First-principles data

Formula & Symmetry & System & Functional & Remark & Result \\
\hline
palladium silicide & P-62m, #189 & Ti solute, rich limits from the elemental reference phases or the onset of spontaneous vacancy formation, neglecting secondary compound phases & PBEsol on r2SCAN geometries & not checked against measurements & equilibrium activation energy of diffusion as an interstitial, from its most stable site (Pd-rich) 4.31 eV; equilibrium activation energy of diffusion as an interstitial, from its most stable site (Si-rich) 3.79 eV \\
dititanium nitride & P42/mnm, #136 & Cd solute, rich limits from the elemental reference phases or the onset of spontaneous vacancy formation, neglecting secondary compound phases & RPBE on r2SCAN geometries & not checked against measurements & equilibrium activation energy of diffusion as an interstitial, from its most stable site (Ti-rich) 2.57 eV; equilibrium activation energy of diffusion as an interstitial, from its most stable site (N-rich) 4.35 eV \\
niobium disilicide & P6222, #180 & Re solute, rich limits from the elemental reference phases or the onset of spontaneous vacancy formation, neglecting secondary compound phases & optB86b-vdW on r2SCAN geometries & not checked against measurements & equilibrium activation energy of diffusion as an interstitial, from its most stable site (Nb-rich) 4.29 eV; equilibrium activation energy of diffusion as an interstitial, from its most stable site (Si-rich) 5.89 eV \\
niobium carbide & Fm-3m, #225 & Ge solute, rich limits from the elemental reference phases or the onset of spontaneous vacancy formation, neglecting secondary compound phases & r²SCAN & not checked against measurements; this route is in doubt & equilibrium activation energy of diffusion as an interstitial, from its most stable site (Nb-rich) 7.74 eV; equilibrium activation energy of diffusion as an interstitial, from its most stable site (C-rich) 7.81 eV \\
dinickel silicide & Pnma, #62 & Os solute, rich limits from the elemental reference phases or the onset of spontaneous vacancy formation, neglecting secondary compound phases & RPBE on r2SCAN geometries & not checked against measurements & equilibrium activation energy of diffusion as an interstitial, from its most stable site (Ni-rich) 4.45 eV; equilibrium activation energy of diffusion as an interstitial, from its most stable site (Si-rich) 5.22 eV \\
Nb2N & P-31m & dissolved Os, rich limits set by the pure elements or spontaneous vacancies, ignoring other compounds & RPBE on r2SCAN geometries & not checked against measurements & equilibrium activation energy of diffusion as an interstitial, from its most stable site (Nb-rich) 4.65 eV; equilibrium activation energy of diffusion as an interstitial, from its most stable site (N-rich) 5.87 eV \\
RuSi & Pm-3m & dissolved Li, rich limits set by the pure elements or spontaneous vacancies, ignoring other compounds & optB86b-vdW on r2SCAN geometries & not checked against measurements & equilibrium activation energy of diffusion as an interstitial, from its most stable site (Ru-rich) 6.46 eV; equilibrium activation energy of diffusion as an interstitial, from its most stable site (Si-rich) 5.86 eV \\
dimolybdenum carbide & Pbcn, #60 & Si solute, rich limits from the elemental reference phases or the onset of spontaneous vacancy formation, neglecting secondary compound phases & optB86b-vdW on r2SCAN geometries & not checked against measurements & equilibrium activation energy of diffusion as an interstitial, from its most stable site (Mo-rich) 3.08 eV; equilibrium activation energy of diffusion as an interstitial, from its most stable site (C-rich) 3.36 eV \\
hafnium & P63/mmc, #194 & Ir solute & optB86b-vdW on r2SCAN geometries & the same calculation in r2SCAN missed its lab check; this route is in doubt & equilibrium activation energy of diffusion as an interstitial, from its most stable site 2.04 eV \\
hafnium nitride & Fm-3m, #225 & Ir solute, rich limits from the elemental reference phases or the onset of spontaneous vacancy formation, neglecting secondary compound phases & PBEsol on r2SCAN geometries & not checked against measurements & equilibrium activation energy of diffusion as an interstitial, from its most stable site (Hf-rich) 7.14 eV; equilibrium activation energy of diffusion as an interstitial, from its most stable site (N-rich) 7.51 eV \\
RhSi & Pnma & dissolved Ru, rich limits set by the pure elements or spontaneous vacancies, ignoring other compounds & RPBE on r2SCAN geometries & not checked against measurements & equilibrium activation energy of diffusion as an interstitial, from its most stable site (Rh-rich) 3.58 eV; equilibrium activation energy of diffusion as an interstitial, from its most stable site (Si-rich) 5.16 eV \\
Ta2C & P-3m1 & dissolved Li, rich limits set by the pure elements or spontaneous vacancies, ignoring other compounds & optB86b-vdW on r2SCAN geometries & not checked against measurements & equilibrium activation energy of diffusion as an interstitial, from its most stable site (Ta-rich) 3.07 eV; equilibrium activation energy of diffusion as an interstitial, from its most stable site (C-rich) 4.07 eV \\